Computed values

When sample 20 of the contact of amorphous Ti0.50Si0.50 on silicon with Si replaced by Sb at plane 1, site 1 (4 Si neighbours) is calculated with HSE06 + spin-orbit coupling, the segregation energy E_seg from the bulk is -0.73 eV and the change in n-type Schottky barrier height is -0.230 eV.
When W Σ3(111) with S_W at the tight GB site (2× cell) is calculated with r2SCAN meta-GGA, the average segregation energy per defect is -2.60 eV, the grain boundary energy (GBE) is 1.42 J/m², the excess volume per unit area is 0.535 Å and the specific GB resistivity γ is 1.434 fΩ m².
We ran r²SCAN (our DFT code, on a learned potential's structure, grain ang: 15, mesh ang: 40, relaxed ang: 10) on a Σ3(112) grain boundary in W with H in hole 1 and Si for its roomy atom, in a 3-fold cell and found that its average segregation energy per defect is -0.3 eV and its grain boundary energy (GBE) is 0.58 J/m².
We ran LDA (SIESTA, unrelaxed, basis: double-ζ polarised, mesh ang: 28, transmission mesh ang: 130) on a Σ3(111) grain boundary in Mo and found that its specific GB resistivity γ is 0.758 fΩ m².
We ran the mean of r²SCAN and BEEF-vdW on O/Cu(111) (ε = +1%) and found that its E_ads(O) at 1/4 ML is -1.60 eV, its differential O adsorption energy from 1/4 to 1/2 ML is -0.31 eV, its differential O chemisorption energy (1/2 → 1 ML) is 1.11 eV, its ΔΦ at 1/4 ML is 0.99 eV, its O–surface stretching frequency at 1/4 ML is 458 cm-1 and its energy to exchange the top two layers with adsorbed oxygen is 0.00 eV per atom.
When Se substituting for Ge in plane 4 (site 3, 1 Ge and 3 Si neighbors) at the a-Ti0.33(Si,Ge)0.67/Si0.5Ge0.5 interface, sample 4 is calculated with HSE06 (VASP, unrelaxed, k points: 4), the segregation energy E_seg from the bulk is -0.6 eV and the change in n-type Schottky barrier height is -0.424 eV.
We ran HSE06 (CP2K, on relaxed structures) on C migration along the NH–Si⁴⁺–O path (NH replacing O) at the Si(001)/SiO2 interface (model A, around site 19, Si–O–Si angles of 144° and 155°) and found that its energy difference for the hop (final minus initial) is 2.03 eV.
When a (10-13) grain boundary in Ru with S for its roomy atom is calculated with LDA (Quantum ESPRESSO, on a learned potential's structure, mesh ang: 32), the average segregation energy per defect is -0.72 eV and the grain boundary energy (GBE) is 0.35 J/m².
When H migration along the Si⁰-Si³⁺-O path at the Si(001)/SiO2 interface (model B, entry 54, Si-Si bond length 2.34 Å, Si-O-Si bond angle 153°) is calculated with HSE06 (CP2K, on relaxed structures, auxiliary basis: admm-tz2p, force limit: 0.02), the migration barrier is 1.26 eV.
When O/V(110) (870 L O2 at 250 K) is calculated with r²SCAN (VASP), the E_ad of the most recently adsorbed O atoms is -2.68 eV and the mean ΔE_ads per adsorbed O atom is -4.55 eV.
When the N jump along C–O–Si(IV) (substitutional C at one Si(IV) site) in amorphous SiO2 model A (across 2: Si–O–Si = 123°) is calculated with HSE06 (VASP, on a learned potential's structure), the defect formation energy relative to the atom in c-Si is 1.52 eV.
We ran BEEF-vdW (Quantum ESPRESSO, free layers: 2, k points: 12, layers: 4) on oxygen on Pt(111) at +2% strain and found that its differential O chemisorption energy (1/2 → 1 ML) is 0.26 eV.
We ran HSE06 (VASP, on relaxed structures, hybrid on mesh: True) on Si migration along O-Si⁴⁺-O at the Si(111)/SiO2 interface (model A, around site 12, Si-O-Si angles 133° and 130°) and found that its migration barrier is 0.0300 eV.
When oxygen on Ir(111) at +1.3% strain is calculated with HSE06 (VASP, free layers: 2, layers: 4), the E_ads(O) at 1/4 ML is -1.86 eV and the ΔΦ at 1/4 ML is 0.25 eV.
When the insertion reaction of AlH with the FH2Si–NH2 σ bond is calculated with r²SCAN (PySCF, basis: jun-cc-pV(Q+d)Z), the precursor complex binding energy is 73.10 kJ mol⁻¹.
When F hopping along Si³⁺-O-Si³⁺ at a Si(111)/SiO2 interface, model C (across 22: Si-O-Si 136°) at -2.4% strain with charge -1 is calculated with HSE06 hybrid DFT, the formation energy (references: atom in bulk crystalline Si, host with the same charge) is -2.82 eV.